First-principles data

At the OFR2 level, the neutral Si_{Ni} defect in ScRuNiSi2 (space group I-4m2) (25-atom cell, from the pure elements) (remark: doubtful: it includes the strain energy of another functional's geometry) shows a formation energy of 1.50 eV.
At the MACE-MPA-0 (machine-learned potential) level, the neutral V_{Ga} defect (13-fold site) in BaRhPd2Ga4 (space group R-3m) (32-atom cell, from the pure elements) shows a formation energy of 1.51 eV.
According to DFT-HSE06, the neutral V_{Cu} defect (next to 3 Al, 6 Cu and 3 Pt) in PtCu3Al (space group R3m) (35-atom cell, from the pure elements) (remark: doubtful: it includes the strain energy of another functional's geometry) has a formation energy of 0.96 eV.
According to MACE-MPA-0 (machine-learned potential), the neutral Ca_{i} defect in CaFe4Sb12 skutterudite (34-atom cell, from the pure elements) has a formation energy of 0.69 eV.
According to DFT-PBEsol, the neutral V_{Ir} defect (next to 4 Ir and 8 Nb) in Nb4Ir3Rh (space group Pmmm) (32-atom cell, from the pure elements) has a formation energy of 3.35 eV.
At the DFT-r2SCAN level, a neutral Ni vacancy (site 3 of 7) in CoNi7Ge4 (space group Pm) (24-atom cell, from the pure elements) shows a formation energy of 0.48 eV.
According to vdW-DF3-opt1, the neutral S_{Se} defect (site 2 of 3) in ordered ZnS0.25Se0.75 (space group Cm) (32-atom cell, from the pure elements) (remark: doubtful: it includes the strain energy of another functional's geometry) has a formation energy of -0.38 eV.
According to DFT-HSE06, the neutral Pt_{Sc} defect (14-fold site) in Sc4Pt2PdAg (space group R-3m) (32-atom cell, from the pure elements) (remark: doubtful: it includes the strain energy of another functional's geometry) has a formation energy of 0.22 eV.
According to DFT-HSE06, the neutral V_{Ba} defect (14-fold site) in Ba4BiTeO (space group P21/m) (28-atom cell, from the pure elements) (remark: doubtful: it includes the strain energy of another functional's geometry) has a formation energy of -0.38 eV.
According to DFT-r2SCAN, a neutral Ti-on-Ru antisite (next to 1 Nb and 7 Ti) in Ti5NbRu6 (space group Immm) (24-atom cell, from the pure elements) has a formation energy of 1.51 eV.
At the r²SCAN+SOC level, the neutral Pd_{Ru} defect in Zr4RuPd (space group P4/mmm) (24-atom cell, from the pure elements) shows a formation energy of -0.10 eV.
According to PET-OMat-S (machine-learned potential), a neutral Te vacancy (8-fold site) in CsMnTe2 (space group P-1) (32-atom cell, from the pure elements) has a formation energy of 1.13 eV.
At the MACE-MPA-0 (machine-learned potential) level, the neutral V_{Al} defect (site 2 of 4) in Sc2GaAl5N8 (space group Cm) (64-atom cell, from the pure elements) shows a formation energy of 6.62 eV.
At the SevenNet-0 (machine-learned potential) level, the neutral Ca_{Ga} defect in CaAu6Ga2 (space group P-31m) (27-atom cell, from the pure elements) shows a formation energy of -0.77 eV.
At the PET-MAD-S 1.6 (machine-learned potential) level, the neutral V_{Al} defect in Sc2IrAl (space group P4/mmm) (32-atom cell, from the pure elements) shows a formation energy of 1.54 eV.
At the rVV10 level, the neutral V_{Se} defect (site 4 of 4) in Hf2TaS2Se4 (space group P3m1) (36-atom cell, from the pure elements) shows a formation energy of 2.12 eV.